Calculated properties

Formula, Case, Functional, Remark, ⁷¹Ga quadrupole coupling C_Q (eQV_zz/h) [MHz]
"amorphous multicomponent oxide with In, Ga and Zn cations in a mole ratio of 1:3:6", "Ga atom (bonded to 5 O; to 4 O without the defect; 3.81 Å from the defect) at an O vacancy with one H 2.9 Å away (charge -1; as H on metal; the missing O was bonded to 1 Ga and 3 Zn; the metals nearest to the vacant site are Zn at 1.7 Å, Ga at 1.7 Å, Zn at 1.7 Å, Zn at 2.6 Å and Zn at 2.9 Å)", HSE06 on r²SCAN geometries, "such values missed their lab check; a learned potential made the glass; metals trap two of the electrons, and in HSE06 such forms are almost never as stable as charge +1", 16.0